We ran vdW-DF2 on the (1 0 0) surface plane of SnTa₂Se₄ [Imm2] (6.8 Å thick layer) (remark: doubtful: it includes the strain energy of another functional's geometry) and found that its surface energy is 0.52 J/m². When the (0 0 1) surface plane of GaZn₈Ag₂ [C2/m] (19.0 Å thick layer) is calculated with PET-OMAD-S (machine-learned potential), the surface energy is 1.10 J/m². We ran HISS on the (0 1 0) surface plane of ordered In₀.₈Ga₀.₂Te [Immm] (12.3 Å thick layer) (remark: doubtful: it includes the strain energy of another functional's geometry) and found that its surface energy is 0.17 J/m². We ran HSE06 on the (1 0 0) surface plane of Ni₃CaSb₂ [C2/m] (7.1 Å thick layer) (remark: doubtful: it includes the strain energy of another functional's geometry) and found that its surface energy is 1.12 J/m². When the (112̄0) surface plane of Pd₃Pt [P6̄m2] (8.2 Å thick layer) is calculated with r2SCAN, the surface energy is 1.89 J/m². We ran vdW-DF-C09 on the (101̄0) surface plane of Cu₄AgNi [P3̄m1] (9.0 Å thick layer) (remark: doubtful: it includes the strain energy of another functional's geometry) and found that its surface energy is 1.97 J/m². When the (010) surface of SrMn2F6 [C2/m] (6.1 Å film) is calculated with HSE06 (remark: not the ground state), the surface energy is 0.43 J/m². When the (112̄0) surface plane of CuZr₄C₂N [R3̄m] (8.2 Å thick layer) is calculated with HSE06 (remark: doubtful: it includes the strain energy of another functional's geometry), the surface energy is 2.50 J/m². We ran r2SCAN on the (0 1 0) surface plane of In₅N₂AsSb₂ [Cm] (6.0 Å thick layer) and found that its surface energy is 0.52 J/m². When the (1 1 0) surface plane of Ag₂MgTeSe₄ [Imma] (8.3 Å thick layer) is calculated with PBEsol, the surface energy is 0.33 J/m². We ran HSE06 on the (1 0 0) surface plane of Au₂Pd₅Sb [I4/mmm] (10.2 Å thick layer) (remark: doubtful: it includes the strain energy of another functional's geometry) and found that its surface energy is 1.23 J/m². When the (100) surface of CaCoMnGe2 [I-4m2] (5.9 Å film) is calculated with GAM (remark: doubtful: it includes the strain energy of another functional's geometry), the surface energy is 1.01 J/m². We ran r2SCAN on the (1 0 0) surface plane of ordered In₀.₈Ga₀.₂P₀.₆As₀.₄ [Imm2] (8.3 Å thick layer) and found that its surface energy is 0.64 J/m². We ran PET-OMat-S (machine-learned potential) on the (110) surface of VPd2Au2 [I4/mmm] (5.9 Å film) and found that its surface energy is 1.42 J/m². When the (1 0 0) surface plane of CuPtRhNb [I4̄m2] (3.9 Å thick layer) is calculated with PET-MAD-S 1.6 (machine-learned potential), the surface energy is 2.43 J/m². When the (112̄0) surface plane of ordered Mg₀.₂₅Hg₀.₂₅Zn₀.₅Te [P3m1] (11.0 Å thick layer) is calculated with PET-OMat-S+D3(BJ) (machine-learned potential), the surface energy is 0.34 J/m².